Simulation summary

According to hybrid DFT (HSE06), Ni₂AuCd (P4/mmm, no. 123) has a lowest optical phonon frequency at Γ (imaginary shown as negative) of 74.46 cm-1.
According to DFT (r2SCAN), Ba₂InO₃F (P4/nmm, no. 129) (+2% biaxial strain in the (001) plane, other dimensions held) has a lowest optical phonon frequency at Γ (imaginary shown as negative) of 40.52 cm-1, a mean high-frequency relative permittivity of 3.602, a n∞ (orientational average) of 1.898 and a ne − no of -0.060.